With r2SCAN ΔSCF on r2SCAN+rVV10 geometries, we obtain for a surface Al atom (bonded to 3 O, and to N of the adsorbate; 0.6 Å above the adsorbate-free surface's top heavy atom) beside the adsorbed product of the step NH3 → NH2* + H* (NH3 dissociates at a bond to H) on clean α-Al2O3(0001) (coverage 0.73 per nm²) (remark: its calibration, in a metal, may not carry over; the product may have lower forms) an Al 2p3/2 core ionization energy (relative to the vacuum level of the surface with no adsorbate, calibrated using one experimental peak) of 78.08 eV. Calculations on a surface Al atom (bonded to 8 Al, and to F of the adsorbate; 0.3 Å above the adsorbate-free surface's top heavy atom; one of 2 alike) beside the adsorbed product of the step WF6 → WF5* + F* on bare Al(111) surface (coverage 0.91 per nm²) with RPBE ΔSCF on r2SCAN+rVV10 geometries (remark: its lab check passed, but had no case like this; the product may have lower forms) yield an Al 2p3/2 core-level binding energy relative to EF (calibrated against one experimental peak) of 72.89 eV and an EB(Al 2p3/2) − EB(substrate Al 2p3/2) of 0.25 eV. Calculations on an Al atom (in C4H10AlO; bonded to O and C, and to 2 N and 2 Ti of the surface) of the adsorbed product of the step AlMe2(OiPr) → AlMe(OiPr)* + Me* on clean (100)-oriented TiN surface (coverage 0.86 per nm²) with r2SCAN ΔSCF on r2SCAN+rVV10 geometries (remark: its lab check passed, but had no case like this; the program warned about the relaxation's electronic state; its calibration, in a metal, may not carry over; the product may have lower forms) yield an Al 2p3/2 core-level binding energy relative to EF (calibrated against one experimental peak) of 74.16 eV. With r2SCAN ΔSCF on r2SCAN+rVV10 geometries, we obtain for an Al atom (bonded to 3 C, and to O of the surface) of intact adsorbed AlMe3 on hydroxylated (001) face of anatase-phase TiO2 bearing 4.7 terminal OH groups per square nanometer (coverage 0.78 per nm²) (remark: its lab check passed, but had no case like this; the real surface's full reconstruction is left out; its calibration, in a metal, may not carry over; at best metastable, as a reacted form is lower) an Al 2p3/2 core ionization energy (relative to the vacuum level of the surface with no adsorbate, calibrated using one experimental peak) of 77.38 eV. With r2SCAN ΔSCF on r2SCAN+rVV10 geometries, we obtain for an Al atom (in AlCl2; bonded to 2 Cl, and to Co of the surface) of reacted AlMeCl2 (split into AlCl2 (on Co) and CH3 (on Si)) on adsorbate-free (111) surface of CoSi2 with Si/Co/Si as its top three atomic layers (coverage 0.91 per nm²) (remark: its lab check passed, but had no case like this; its calibration, in a metal, may not carry over; other products may be lower) an Al 2p3/2 core-level binding energy relative to EF (calibrated against one experimental peak) of 73.54 eV.